Crystal & Space group & Method & E_form [eV/atom] \\
\hline
PdGe7V8O32 & Fmm2 & r2SCAN+U & -2.11 \\
triclinic LaY35UMo5O72 & P1 & DFT (r2SCAN) & -3.58 \\